DFT results

| Compound | Symmetry | Case | lab value | Theory | Remark | Result |
|---|---|---|---|---|---|---|
| Sn2S3Se | Cm | - | - | DFT (LDA) | doubtful | hole eff. mass (directional harmonic avg.) 0.572 m₀ |
| Mg3CdSSeTe2 | Pmm2, #25 | - | - | PET-MAD-S 1.6+D3(BJ) (machine-learned potential) | - | atomic volume 29 Å³/atom |
| TiTaSi4 | Amm2 | - | - | DFT-r2SCAN | - | DOS within ~0.4 eV of E_F 0.386 states/eV per atom |
| BeHgZn2Se2Te2 | Pmm2 | - | - | DFT-PBEsol | - | cell parameter a 4.118 angstrom; lattice parameter b 8.280 angstrom; c-axis lattice parameter 5.850 angstrom; ρ 6.273 g/cm^3; mean nearest-neighbour distance 2.427 angstrom; mean nearest-neighbour (NN) distance of beryllium for a coordination number of 4 2.353 angstrom |
| CuAgTi3TeP6O24 | R3, #146 | - | - | DFT-r2SCAN | - | ρ 3.599 g/cm^3; mean nearest-neighbour distance 1.626 angstrom; cell parameter a 8.611 angstrom; c-axis lattice parameter 21.83 angstrom; mean nearest-neighbour (NN) distance of copper for a coordination number of 6 2.419 angstrom; mean nearest-neighbour (NN) distance of silver for a coordination number of 6 2.525 angstrom |
| CuCrS2 | R3m | neutral S interstitial, 28-atom cell | - | DFT-r2SCAN | - | net spin magnetisation per cell 21 μ_B; largest local magnetic moment (spin contribution) 2.760 μ_B |
| CoNi2Al3 | P-3m1, #164 | - | - | DFT (LDA) | - | calculated band gap 0.0 eV |
| TaSiAs | P4/nmm, #129 | neutral point defect B_i, (001) biaxial strain ε = +1%, 24-atom cell, relative to the pure elements | - | DFT-PBE | doubtful: it includes the strain energy of another functional's geometry | defect formation enthalpy ΔH_f 2.8 eV |
| CdO | F-43m | (110) surface, 7.3 Å film | bulk CdO (rocksalt, Fm-3m): band gap = 0.84 eV (300 K, indirect) | PBE+D3 | - | calculated band gap 0.8 eV |
| LuAlO3 | R3c, #161 | - | - | vdW-DF-C09 | - | E_f -3.6 eV per atom |
| GeBiTe2 | R-3m | neutral Te-on-Ge antisite, 28-atom cell, from the pure elements | - | PET-OMat-S (machine-learned potential) | - | defect formation enthalpy ΔH_f 0.4 eV |
| ordered In0.5Al1.5O3 | R3, #146 | neutral point defect V_Al (site 2 of 3), 40-atom cell, μ_i = μ_i(pure element) | - | DFT-r2SCAN | - | defect formation enthalpy ΔH_f 13.0 eV |
| TiAs | P63/mmc, #194 | (11-20)-oriented surface, 3.7 Å slab | - | DFT-PBE | - | mean nearest-neighbour distance 2.509 angstrom; film thickness (nucleus to nucleus) 2.452 angstrom; shortest interatomic contact 2.509 angstrom |
| Hf8C5 | R-3m, #166 | - | - | DFT-r2SCAN | - | E_f -0.9 eV per atom |
| InAl2AsSb2 | P3m1 | (11-20) surface, 4.4 Å film | - | DFT-r2SCAN | - | electron affinity 3.6 eV |
| AgCuAs2S2 | Pmn21, #31 | neutral point defect Cu_S (next to 3 Ag and 1 As), 24 atoms/cell | - | DFT-PBEsol | - | DOS within ~0.4 eV of E_F 0.168 states/eV per atom |